{"formula": "In2Hf2O7", "sg": "C2/m", "xc": "PBE", "volume [Å³/atom]": 15.5}
{"formula": "Fe1 I1 P1", "sg": "Pmn21", "xc": "PBEsol", "elastic Debye temperature [K]": 404.3, "hole mass (harmonic mean over directions) [m_e]": 0.537}